With r2SCAN+rVV10, we obtain for monoclinic Ba2Hf3S8 [C2/m] a volume of 27 Å³ per atom.
Calculations on orthorhombic Ca2CoRh4B4 [Fmmm] with r2SCAN meta-GGA yield a compression modulus of 168 GPa.
Calculations on tetragonal CuCdRhF6 [P42nm] with r2SCAN meta-GGA yield an electron effective mass m* of 1.90 m0.
Calculations on hexagonal ordered Ba0.5Sr0.5Pd2Ge [P-6m2] with r2SCAN meta-GGA yield a reflectivity for light of wavelength 450 nm of 40 %, a reflectivity for light of wavelength 550 nm of 49 %, a reflectivity for light of wavelength 633 nm of 54 % and a reflectivity for light of wavelength 650 nm of 59 %.
Calculations on Sc6FeSn2 [P-62m] with r2SCAN meta-GGA yield a Fe magnetic moment of -2.55 Bohr magnetons.
Calculations on AgRhF5 [C2/c] with r2SCAN meta-GGA yield an Ag magnetic moment of 0.21 Bohr magnetons and a Rh magnetic moment of 0.39 Bohr magnetons.
With r2SCAN meta-GGA, we obtain for Ti6CoGa2 [P-62m] a heat of formation of -0.4 eV/atom.
With r2SCAN+rVV10, we obtain for LiAgOsBr6 [P-31c] a maximum integrated spin magnetization within an atomic sphere of 1.18 Bohr magnetons.
With r2SCAN+rVV10 shifted to the HSE06 gap, we obtain for orthorhombic C4H6CuO5 [Pmn21] an energy at which direct absorption first reaches 1 per micrometre of 4.42 eV, a theoretical absorption threshold measured from the band-gap energy of 0.35 eV, an energy at which direct absorption first reaches 10 per micrometre of 5.91 eV, a direct-transition absorption coefficient α(589 nm) of 0.00 per μm and an ideal PCE at 0.5 μm absorber thickness (direct transitions only) of 0.0 %.
Calculations on tetragonal SrFeSi [P4/nmm] with HSE06 hybrid DFT yield a theoretical band-gap energy of 0.0 eV.
Calculations on monoclinic Y4SnAsTe2 [P2/m] with r2SCAN+rVV10 yield a shear elastic modulus of 42.2 GPa, a Young modulus of 105 GPa, a Poisson ratio of 0.24, a density ρ of 5.91 g cm⁻³, a bulk modulus of elasticity of 66.6 GPa and a universal anisotropy factor AU of 0.96.
With r2SCAN meta-GGA, we obtain for LaPd2SnSb [P4/nmm] a first-neighbor distance r(Pd–Sn) of 2.63 angstrom, a first-neighbor distance r(Pd–Sb) of 2.68 angstrom and a first-neighbor distance r(La–Pd) of 3.47 angstrom.
Calculations on tetragonal BaCa2RhIn [P4/mmm] with r2SCAN meta-GGA yield a Ba 5d partial density of states at the Fermi level per eV per Ba atom of 0.75, a Ca 3d partial density of states at the Fermi level per eV per Ca atom of 0.18, a Rh 4d partial density of states at the Fermi level per eV per Rh atom of 0.32, an In 5s partial density of states at the Fermi level per eV per In atom of 0.013 and an In 5p partial density of states at the Fermi level per eV per In atom of 0.56.
With r2SCAN+U, we obtain for trigonal KPu2Cl6 [P-31m] a net spin moment of 1.2 μ_B/atom.
Calculations on rhombohedral K5HCl4 [R-3m] with r2SCAN+rVV10 yield an electron effective mass in the ab plane of 0.49 m0 and an electron mass parallel to the c-axis of 0.47 m0.
Calculations on hexagonal YFe3 [P63/mmc] with r2SCAN meta-GGA yield a theoretical band-gap energy of 0.0 eV.
With r2SCAN meta-GGA, we obtain for monoclinic FeIr2Ge4 [C2/m] a stiffness coefficient c46 of -0.9 GPa.
Calculations on orthorhombic HfTi5In7 [Imm2] with r2SCAN meta-GGA yield a net spin moment of 0.3 μ_B/atom.
Calculations on CoBr2·2H2O [C2/m] with r2SCAN+U+rVV10 yield a mean Bader basin volume V_Bader of Co of 10.6 Å^3, a mean Bader basin volume V_Bader of O of 17.2 Å^3, a mean Bader basin volume V_Bader of H of 2.2 Å^3 and a mean Bader basin volume V_Bader of Br of 33.9 Å^3.
Calculations on orthorhombic LaPdGeSi [Cmcm] with r2SCAN meta-GGA yield a volume of 20 Å³ per atom.
Calculations on orthorhombic Sr4N2S [Cmcm] with r2SCAN meta-GGA yield a stiffness coefficient c44 of 28.6 GPa, a stiffness coefficient c55 of 22.5 GPa and a stiffness coefficient c66 of 29.8 GPa.
With r2SCAN+rVV10, we obtain for monoclinic Ba6AsP2O [P21/c] a saturation magnetisation μ_0M_s of 0.034 T and a P(EF) of 95 %.
With r2SCAN meta-GGA, we obtain for monoclinic SrZnGa [C2/m] a L* (CIELAB colour) of 80, a CIELAB red-green coordinate a* of -4, a CIELAB b* of 5 and a metric chroma C*ab of 7.
With r2SCAN meta-GGA, we obtain for monoclinic Ba3Ag2Sn4 [C2/m] a real part of the relative permittivity at 633 nm of 3.6 and an Im(ε) at 633 nm of 14.